First-principles data

amorphous InGaZnO4 of low density (4.75 g/cm³), O atom (bonded to 1 In, 1 Ga and 1 Zn at 1.82 to 2.15 Å), defect-free, quenched sample 6 by r2SCAN meta-GGA (remark: such values missed their lab check; a learned potential made the glass) → C_Q (e²qQ/h) of ¹⁷O 3.87 MHz, η (EFG) 0.15
tetragonal (P42/nmc) HfO<sub>2</sub> doped with 12.5 at.% Ce (cation basis), in-plane lattice fixed to the polar phase's (111) plane at 0% biaxial strain, most stable orientation of this phase, one Hf<sub>28</sub>Ce<sub>4</sub>O<sub>64</sub> special quasirandom structure by DFT-LDA (remark: not checked against measurements; the tetragonal cell is distorted, and is tetragonal only on average) → shortest axis of the pseudocubic unit cell 5.069 Å, median of the three pseudocubic lattice parameters 5.085 Å, max(a<sub>pc</sub>, b<sub>pc</sub>, c<sub>pc</sub>) 5.135 Å